Simulation summary

## ZrPd2Cu (space group I4/mmm)
GGA-PBEsol results
bulk modulus K: 180 GPa

## TaNbWAl9 (space group Fmm2), Zn substituting for Al (next to 8 Al, 2 Nb, 1 Ta and 1 W), 1 in 27
r²SCAN results
substitutional energy: -0.14 eV

## In8N4P2SbAs (space group Cm)
PET-OMAD-S (machine-learned potential) results
E_f: 0.13 eV per atom

## GaAs(100) surface (space group P42/mnm), 13.8 Å thick film
PBEsol+D3(BJ) results
EA: 4.18 eV
experiment: GaAs (F-43m): electron affinity = 4 eV (single crystal, (100) face, photoemission yield spectroscopy)

## InGa2P2Sb(010) surface (space group Imm2), 10.3 Å thick film
r²SCAN results
EA: 4.16 eV

## ordered InP0.5Sb0.5(010) surface (space group Cm), 6.6 Å thick film
LDA results
ionisation energy: 5.01 eV

## MoAl(001) surface (space group Fd-3m), 4.6 Å thick film
r²SCAN results
DOS within ~0.2 eV of EF: 0.929 states/eV per atom

## BeZnTe2, (010)-oriented film, approximately 8 Å in thickness, {11-20}-oriented in the parent hexagonal frame, selenium in place of the outermost tellurium
r²SCAN results
EA: 3.00 eV

## ScAlN2 (space group Pmc21), neutral Al interstitial, 32-atom cell, from the pure elements
LDA results
remark: doubtful: it includes the strain energy of another functional's geometry
formation enthalpy: 3.52 eV

## Hf2TaMoSi2(100) surface (space group Pmn21), 5.3 Å thick film
LDA results
work function Φ: 4.15 eV

## Co5Te6(10-11) surface (space group R-3), 16.2 Å thick film
HSE results
work function Φ: 4.75 eV

## Ag3LaGa2O6 (space group C2/m)
r²SCAN results
bulk modulus K: 126 GPa

## CoPt3Ni2(100) surface (space group C2/m), 6.5 Å thick film
r2SCAN+rVV10 results
work function Φ: 5.03 eV

## Ba3Ni2O6(101) surface (space group I4/mmm), 11.4 Å thick film
r²SCAN results
work function Φ: 4.31 eV

## MnAu4Al2 (space group I4/mmm), Mg substituting for Mn, 1 in 4
GGA-PBEsol results
substitutional energy: -0.70 eV

## Na2SnI4 (space group Cmmm)
LDA results
bulk modulus K: 19 GPa

## Cu2HfS2Se(001) surface (space group C2/m), 13.3 Å thick film
HSE results
mean nearest-neighbour (NN) spacing: 2.348 Å
film thickness measured between the outermost atomic centers: 12.26 Å
shortest interatomic distance: 2.280 Å

## B2 CoAl, Ni-on-Co substitution (Ni_Co), on 1 of 16 sublattice sites
GGA-PBEsol results
substitutional energy: 0.09 eV

## Ga2S2Te (space group I41md), Se-on-Ga substitution (Se_Ga), on 1 of 12 sublattice sites
r2SCAN+rVV10 results
net spin magnetization integrated over the cell: 1 μB
maximum atom-resolved spin moment: 0.255 μB

## Ba3Ti2MnO9 (space group P-3m1), neutral missing Ba atom (V_Ba) (site 2 of 2), 30-atom supercell
r²SCAN results
net spin magnetization integrated over the cell: 4.003 μB
maximum atom-resolved spin moment: 2.502 μB

## TaRuRh2 (space group Cmcm)
rVV10 results
E_f: -0.44 eV per atom

## BaHf4S8 (space group R-3m), neutral missing Hf atom (V_Hf) (site 1 of 2), 26 atoms per supercell, pure elements as reference
GGA-PBEsol results
formation enthalpy: 5.22 eV

## Sc3CuO (space group Cmcm)
GGA-PBEsol results
E_f: -1.38 eV per atom

## Y4Si3GeO14 (space group P21)
GGA-PBEsol results
cell volume per atom: 12.3 Å3/atom